Simulation summary

r2SCAN+rVV10 gives manganese(II) bromide (P3̄m1, #164) an energy of bipolar splitting of 0.00 eV. r²SCAN predicts that Cs2Mn3S4 (C222) has an energy of bipolar splitting of 0.19 eV. r2SCAN+rVV10 gives F5 K1 Ni1 V1 (C2/m, #12) an energy of bipolar splitting of 0.00 eV. r2SCAN+U predicts that Cr3 Fe3 O8 (C2/m, #12) has an energy of bipolar splitting of 0.00 eV.